Rb3Cd2SbO6 (C2/m), 121Sb Mössbauer spectrum / r2SCAN / chemical isomer shift of antimony with respect to InSb: 7.18 mm/s / nuclear quadrupole coupling constant of antimony: -1.10 mm/s / Vzz at the Sb nucleus: 2.52 ×10²¹ V/m² / Sb-site field-gradient asymmetry parameter: 0.06
Sc4GaC2Sb (P-6m2), 121Sb Mössbauer spectrum / r2SCAN / chemical isomer shift of antimony with respect to InSb: -0.86 mm/s / nuclear quadrupole coupling constant of antimony: 15.94 mm/s / Vzz at the Sb nucleus: -36.4 ×10²¹ V/m² / Sb-site field-gradient asymmetry parameter: 0.00